Computed values

| formula | symmetry | method | result |
|---|---|---|---|
| trigonal HfTl₂F₆ | No. 164 | DFT-r2SCAN | average Bader charge of Tl 0.91 e; average Bader charge of Hf 2.89 e; average Bader charge of F -0.78 e |
| rhombohedral NiTi₃V₂P₆O₂₄ | No. 146 | r2SCAN+U | average Bader charge of Ni 1.47 e; average Bader charge of Ti 2.47 e; average Bader charge of V 1.66 e; average Bader charge of P 3.90 e; average Bader charge of O -1.48 e |
| Eu2TeF2 | I4/mmm | DFT-r2SCAN | average Bader charge of Eu 1.55 e; average Bader charge of Te -1.40 e; average Bader charge of F -0.85 e |
| Ca3Cr2H12 | P-3m1 | DFT-r2SCAN | average Bader charge of Ca 1.55 e; average Bader charge of Cr 1.16 e; average Bader charge of H -0.58 e |
| monoclinic Cu₂AgK₂Cl₆ | No. 12 | r2SCAN+U+rVV10 | average Bader charge of K 0.88 e; average Bader charge of Ag 0.75 e; average Bader charge of Cu 0.64 e; average Bader charge of Cl -0.63 e |
| triclinic C₁₂H₁₆GaNO₅W | No. 2 | r2SCAN+rVV10 | average Bader charge of N -1.11 e; average Bader charge of H -0.05 e; average Bader charge of Ga 1.22 e; average Bader charge of W 1.56 e; average Bader charge of C 0.43 e; average Bader charge of O -1.20 e |
| triclinic C₂₈H₃₂CdN₂O₄P₂S₄ | No. 2 | r2SCAN+rVV10 | average Bader charge of S -0.92 e |
| Rb2SrCd2S4 | C2/m | r2SCAN+rVV10 | average Bader charge of Rb 0.82 e; average Bader charge of Sr 1.51 e; average Bader charge of Cd 0.81 e; average Bader charge of S -1.19 e |